First-principles data

GaSe2Y3 (C2/m, No. 12) by AM05 → electronic DOS in a window of about ±0.4 eV centered on the Fermi energy 0.287 states/eV per atom
Ti3MoCu2 (P4/mmm) by WC → electronic DOS in a window of about ±0.4 eV centered on the Fermi energy 1.124 states/eV per atom
CO3Ta4 (Pm-3m, No. 221) by TM → electronic DOS in a window of about ±0.4 eV centered on the Fermi energy 0.558 states/eV per atom
Al8CoZr2 (P4/mmm, No. 123) by DFT-PBEsol → electronic DOS in a window of about ±0.4 eV centered on the Fermi energy 0.373 states/eV per atom, Voigt–Reuss–Hill shear modulus 78.03 GPa, polycrystalline Young's modulus (Hill) 191.0 GPa, C11 222.6 GPa, C12 55.47 GPa, C13 63.33 GPa
FeIr2Rh2 (Cm, No. 8) by HISS (remark: not the ground state) → electronic DOS in a window of about ±0.4 eV centered on the Fermi energy 0.490 states/eV per atom, spin polarisation in the vicinity of the Fermi level 3.07 %, largest on-site spin moment 3.747 Bohr magnetons, enthalpy of mixing ΔH_mix from the I4/m end members FeIr4 and FeRh4 22.78 meV atom⁻¹
AlB2-type ZrB2 (P6/mmm) by DFT (LDA) → electronic DOS in a window of about ±0.4 eV centered on the Fermi energy 0.094 states/eV per atom
ordered BaZn0.25Cd0.75Sn (Imm2, No. 44) by DFT-HSE06 → electronic DOS in a window of about ±0.4 eV centered on the Fermi energy 0.217 states/eV per atom
NbWMo3 (Cmcm) by DFT-PBEsol (remark: doubtful: it relaxed to a cell whose proportions differ from the given one's by over 8%) → electronic DOS in a window of about ±0.4 eV centered on the Fermi energy 0.487 states/eV per atom, maximum phonon frequency at Γ (simulation cell) 266.5 cm-1, enthalpy of mixing ΔH_mix from the I4/mmm end members W2Mo3 and Nb2Mo3 -16.67 meV atom⁻¹
CuP2SbTi2 (Pmm2, No. 25) by DFT (LDA) → electronic DOS in a window of about ±0.4 eV centered on the Fermi energy 0.697 states/eV per atom
Ca3GaZn2 (P4/mmm, No. 123) by DFT-r2SCAN → electronic DOS in a window of about ±0.4 eV centered on the Fermi energy 0.542 states/eV per atom
CdMn6V3Zn2 (Cmmm, No. 65) by mBEEF (remark: doubtful) → electronic DOS in a window of about ±0.4 eV centered on the Fermi energy 0.440 states/eV per atom, spin polarisation in the vicinity of the Fermi level -6.04 %, largest on-site spin moment 3.664 Bohr magnetons
AuCaPtSr (C2, No. 5) by DFT-r2SCAN → electronic DOS in a window of about ±0.4 eV centered on the Fermi energy 0.360 states/eV per atom
Nb2IrAl3 (P63/mmc) by DFT-HSE06 → electronic DOS in a window of about ±0.4 eV centered on the Fermi energy 0.415 states/eV per atom
AlB8Mo2Ta (P6/mmm, No. 191) by MS-PBEl → electronic DOS in a window of about ±0.4 eV centered on the Fermi energy 0.297 states/eV per atom
Al6NiPtRh4 (I4/mmm, No. 139) by TPSS → electronic DOS in a window of about ±0.4 eV centered on the Fermi energy 0.426 states/eV per atom
CrMoV10 (C2/m, No. 12) by N12 → electronic DOS in a window of about ±0.4 eV centered on the Fermi energy 1.448 states/eV per atom, enthalpy of mixing ΔH_mix from the Cmmm end members V5Cr and V5Mo 4.591 meV atom⁻¹